Simulation summary

DFT-r2SCAN predicts that an O atom (of a hydroxyl; neighbours Ga at 1.92 Å (which has 4 O), Ga at 1.98 Å (4 O); H at 0.977 Å; 0.98 Å from the defect) at interstitial H (charge +1; as a hydroxyl; nearest metals Ga at 2.4 Å, Ga at 2.5 Å, Ga at 2.5 Å, Ga at 2.6 Å and In at 3.2 Å) in amorphous In-Ga mixed oxide with a molar In-to-Ga ratio of 1:1 (remark: not checked against measurements; a learned potential made the glass; without the cell's charged background, about 0.2 eV higher per unit of positive charge; with the core hole its sign may differ) has an initial-state ΔBE(O 1s) vs. the O mean in the defect-free film of 1.05 eV and an initial-state contribution to the O 1s binding energy shift, referenced to the same atom with no defect present of 0.86 eV. DFT-r2SCAN gives an O atom (bonded to 1 Ga and 3 Zn; 3.34 Å from the defect) at an O vacancy holding one H (charge -1; as H on metal; the missing O was bonded to 1 Ga and 3 Zn; nearest metals Ga at 1.7 Å, Zn at 1.9 Å, Zn at 2.1 Å, Zn at 2.3 Å and Ga at 3.5 Å) in amorphous Ga-Zn mixed oxide with a molar Ga-to-Zn ratio of 1:2 (remark: not checked against measurements; a learned potential made the glass; metals trap two of the electrons, and in HSE06 such forms are almost never as stable as charge +1; without the cell's charged background, about 0.2 eV higher per unit of positive charge; with the core hole its sign may differ) an initial-state ΔBE(O 1s) vs. the O mean in the defect-free film of -0.03 eV and an initial-state contribution to the O 1s binding energy shift, referenced to the same atom with no defect present of -0.25 eV. DFT-r2SCAN gives an O atom (bonded to 2 Ga and 1 Zn; 3.08 Å from the defect) at an O vacancy with one H 2.1 Å away (charge -1; as H on metal; the missing O was bonded to 3 Ga; the metals nearest to the vacant site are Ga at 1.5 Å, Ga at 1.7 Å, Ga at 2.5 Å, Ga at 3.5 Å and Zn at 3.5 Å) in amorphous Ga-Zn mixed oxide with a molar Ga-to-Zn ratio of 5:1 (remark: not checked against measurements; a learned potential made the glass; metals trap two of the electrons; without the cell's charged background, about 0.2 eV higher per unit of positive charge; with the core hole its sign may differ) an initial-state ΔBE(O 1s) vs. the O mean in the defect-free film of -0.09 eV and an initial-state contribution to the O 1s binding energy shift, referenced to the same atom with no defect present of 0.00 eV. DFT-r2SCAN predicts that an O atom (bonded to 2 Ga and 1 Zn; 3.73 Å from the defect) at an O vacancy holding one H (charge +1; as H on metal; the missing O was bonded to 2 Ga and 1 Zn; nearest metals Ga at 2.1 Å, Zn at 2.4 Å, Ga at 2.5 Å, Ga at 2.6 Å and Zn at 3.2 Å) in amorphous Ga-Zn mixed oxide with a molar Ga-to-Zn ratio of 2:1 (remark: not checked against measurements; a learned potential made the glass; without the cell's charged background, about 0.2 eV higher per unit of positive charge; with the core hole its sign may differ) has an initial-state ΔBE(O 1s) vs. the O mean in the defect-free film of -0.52 eV and an initial-state contribution to the O 1s binding energy shift, referenced to the same atom with no defect present of 0.10 eV. DFT-r2SCAN gives an O atom (bonded to 2 In and 2 Ga; 2.42 Å from the defect) at an O vacancy (charge +2; the missing O was bonded to 2 Ga and 2 Zn; nearest metals Ga at 2.1 Å, Zn at 2.2 Å, Zn at 2.5 Å, Ga at 2.6 Å and Ga at 3.4 Å) in amorphous InGaZnO_x (In/Ga/Zn molar ratio 1/2/1) (remark: not checked against measurements; a learned potential made the glass; without the cell's charged background, about 0.2 eV higher per unit of positive charge; with the core hole its sign may differ) an initial-state ΔBE(O 1s) vs. the O mean in the defect-free film of 1.00 eV and an initial-state contribution to the O 1s binding energy shift, referenced to the same atom with no defect present of 0.71 eV. DFT-r2SCAN gives an O atom (bonded to 3 Ga; 3.68 Å from the defect) at an O vacancy with two H 4.2 and 7.2 Å away (charge +2; as one H on metal and a hydroxyl; the missing O was bonded to 3 Ga; the metals nearest to the vacant site are Ga at 1.9 Å, Ga at 2.2 Å, Ga at 2.3 Å, Ga at 3.0 Å and Ga at 3.0 Å) in amorphous In-Ga oxide (In:Ga = 1:5) (remark: not checked against measurements; a learned potential made the glass; without the cell's charged background, about 0.2 eV higher per unit of positive charge; with the core hole its sign may differ) an initial-state ΔBE(O 1s) vs. the O mean in the defect-free film of 0.46 eV and an initial-state contribution to the O 1s binding energy shift, referenced to the same atom with no defect present of 0.36 eV. DFT-r2SCAN gives an O atom (bonded to 3 In; 2.74 Å from the defect) at an O vacancy holding two H (charge +2; as one H on metal and a hydroxyl; the missing O was bonded to 2 In and 1 Ga; nearest metals Ga at 1.9 Å, In at 2.2 Å, In at 2.2 Å, In at 3.4 Å and In at 3.7 Å) in amorphous In-Ga mixed oxide with a molar In-to-Ga ratio of 2:1 (remark: not checked against measurements; a learned potential made the glass; without the cell's charged background, about 0.2 eV higher per unit of positive charge; with the core hole its sign may differ) an initial-state ΔBE(O 1s) vs. the O mean in the defect-free film of -0.12 eV and an initial-state contribution to the O 1s binding energy shift, referenced to the same atom with no defect present of 0.16 eV. DFT-r2SCAN gives an O atom (bonded to 2 In and 2 Ga; to 2 In and 1 Ga without the defect; 3.65 Å from the defect) at an O vacancy holding one H (charge -1; as H on metal; the missing O was bonded to 1 In, 2 Ga and 1 Zn; nearest metals In at 1.6 Å, Ga at 2.0 Å, Ga at 2.1 Å, Zn at 2.7 Å and Ga at 3.5 Å) in amorphous InGaZnO_x (In/Ga/Zn molar ratio 2/3/1) (remark: not checked against measurements; a learned potential made the glass; it may ionize in a larger cell; metals trap two of the electrons, and in HSE06 such forms are almost never as stable as charge +1; without the cell's charged background, about 0.2 eV higher per unit of positive charge; with the core hole its sign may differ) an initial-state ΔBE(O 1s) vs. the O mean in the defect-free film of -0.13 eV and an initial-state contribution to the O 1s binding energy shift, referenced to the same atom with no defect present of 0.37 eV. DFT-r2SCAN gives an O atom (bonded to 1 In, 1 Ga and 1 Zn; 2.79 Å from the defect) at an O vacancy (charge 0; the missing O was bonded to 1 Ga and 3 Zn; nearest metals Zn at 1.6 Å, Ga at 1.7 Å, Zn at 2.3 Å, Zn at 2.5 Å and In at 3.2 Å) in amorphous InGaZnO_x (In/Ga/Zn molar ratio 3/2/1) (remark: not checked against measurements; a learned potential made the glass; with the core hole its sign may differ) an initial-state ΔBE(O 1s) vs. the O mean in the defect-free film of 0.00 eV and an initial-state contribution to the O 1s binding energy shift, referenced to the same atom with no defect present of 0.10 eV. DFT-r2SCAN gives an O atom (bonded to 1 In and 3 Zn; 3.63 Å from the defect) at an O vacancy (charge 0; the missing O was bonded to 2 In and 1 Zn; nearest metals Zn at 1.2 Å, In at 1.9 Å, In at 2.1 Å, Zn at 3.2 Å and Zn at 3.4 Å) in amorphous In-Zn mixed oxide with a molar In-to-Zn ratio of 1:3 (remark: not checked against measurements; a learned potential made the glass; with the core hole its sign may differ) an initial-state ΔBE(O 1s) vs. the O mean in the defect-free film of 0.20 eV and an initial-state contribution to the O 1s binding energy shift, referenced to the same atom with no defect present of -0.05 eV. DFT-r2SCAN predicts that an O atom (bonded to 4 In; 3.10 Å from the defect) at an O vacancy holding one H (charge +1; as H on metal; the missing O was bonded to 4 In; nearest metals In at 2.0 Å, In at 2.4 Å, In at 2.5 Å, In at 2.6 Å and In at 3.4 Å) in am-In$_2$O$_3$ (remark: not checked against measurements; a learned potential made the glass; without the cell's charged background, about 0.2 eV higher per unit of positive charge; with the core hole its sign may differ) has an initial-state ΔBE(O 1s) vs. the O mean in the defect-free film of -0.19 eV and an initial-state contribution to the O 1s binding energy shift, referenced to the same atom with no defect present of 0.12 eV. DFT-r2SCAN predicts that an O atom (bonded to 4 In; 2.78 Å from the defect) (the lower in shift of 2 such) at an O vacancy (charge 0; the missing O was bonded to 4 In; nearest metals In at 1.8 Å, In at 1.9 Å, In at 1.9 Å, In at 3.6 Å and In at 3.7 Å) in amorphous InGaZnO_x (In/Ga/Zn molar ratio 5/1/3) (remark: not checked against measurements; a learned potential made the glass; with the core hole its sign may differ) has an initial-state ΔBE(O 1s) vs. the O mean in the defect-free film of 0.04 eV and an initial-state contribution to the O 1s binding energy shift, referenced to the same atom with no defect present of 0.13 eV. DFT-r2SCAN gives an O atom (bonded to 3 Ga and 1 Zn; 3.46 Å from the defect) at interstitial H (charge -1; as a hydroxyl; nearest metals Ga at 2.4 Å, In at 2.4 Å, Ga at 2.5 Å, Zn at 2.6 Å and Ga at 2.7 Å) in amorphous InGaZnO_x (In/Ga/Zn molar ratio 1/4/1) (remark: not checked against measurements; a learned potential made the glass; metals trap two of the electrons, and in HSE06 such forms are almost never as stable as charge +1; without the cell's charged background, about 0.2 eV higher per unit of positive charge; with the core hole its sign may differ) an initial-state ΔBE(O 1s) vs. the O mean in the defect-free film of 0.20 eV and an initial-state contribution to the O 1s binding energy shift, referenced to the same atom with no defect present of 0.08 eV. DFT-r2SCAN predicts that an O atom (bonded to 2 Ga and 1 Zn; 3.81 Å from the defect) at an O vacancy holding two H (charge +2; as one H on metal and a hydroxyl; the missing O was bonded to 1 Ga and 2 Zn; nearest metals Ga at 1.7 Å, Zn at 2.1 Å, Zn at 2.1 Å, Zn at 2.9 Å and Zn at 3.8 Å) in amorphous Ga-Zn mixed oxide with a molar Ga-to-Zn ratio of 1:1 (remark: not checked against measurements; a learned potential made the glass; without the cell's charged background, about 0.2 eV higher per unit of positive charge; with the core hole its sign may differ) has an initial-state ΔBE(O 1s) vs. the O mean in the defect-free film of -0.07 eV and an initial-state contribution to the O 1s binding energy shift, referenced to the same atom with no defect present of 0.09 eV. DFT-r2SCAN predicts that an O atom (bonded to 3 In and 1 Zn; 2.76 Å from the defect) at an O vacancy (charge +2; the missing O was bonded to 3 In; nearest metals In at 2.2 Å, In at 2.5 Å, In at 3.1 Å, Ga at 3.5 Å and In at 3.5 Å) in amorphous InGaZnO_x (In/Ga/Zn molar ratio 3/1/1) (remark: not checked against measurements; a learned potential made the glass; without the cell's charged background, about 0.2 eV higher per unit of positive charge; with the core hole its sign may differ) has an initial-state ΔBE(O 1s) vs. the O mean in the defect-free film of 0.10 eV and an initial-state contribution to the O 1s binding energy shift, referenced to the same atom with no defect present of 0.20 eV. DFT-r2SCAN gives an O atom (bonded to 3 In and 1 Zn; 3.77 Å from the defect) at an O vacancy holding one H (charge -1; as H on metal; the missing O was bonded to 2 In and 1 Zn; nearest metals In at 1.4 Å, In at 2.0 Å, Zn at 3.1 Å, Zn at 3.2 Å and In at 3.7 Å) in amorphous In-Zn mixed oxide with a molar In-to-Zn ratio of 2:1 (remark: not checked against measurements; a learned potential made the glass; metals trap two of the electrons, and in HSE06 such forms are almost never as stable as charge +1; includes a lasting rearrangement of the glass; without the cell's charged background, about 0.2 eV higher per unit of positive charge; with the core hole its sign may differ) an initial-state ΔBE(O 1s) vs. the O mean in the defect-free film of 0.16 eV and an initial-state contribution to the O 1s binding energy shift, referenced to the same atom with no defect present of -0.01 eV.